Simulation summary

| compound | system | theory | remark | +3/+2 transition level above the VBM of bixbyite In₂O₃ [eV] |
|---|---|---|---|---|
| vacant O site with 2 hydrogen atoms introduced, located close to where amorphous Al₂O₃ meets the (001) face of bixbyite In₂O₃ | 0.1 Å into the amorphous Al2O3 from interface 1 | TASK | one site in one model; a metastable level in HSE06; the passivant doesn't stay bonded at the defect; includes a wider rearrangement of the stack; its depth differs with its charge; the same calculation in HSE06 missed its lab check | 1.97 |